DFT-r2SCAN predicts that Ga20Nb4SiO40 (C2/m) has an E_form of -2.24 eV/atom.
DFT-r2SCAN gives BiGaO₇Y₂ (Imma) an average volume per atom of 12.6 Å³ per atom.
r²SCAN+rVV10 gives the (100) surface of AgF₄Na (I4/mcm) an IP of 9.04 eV.
DFT-r2SCAN gives Fe15Rh8B6 (Fm-3m) an E_form of -0.21 eV/atom.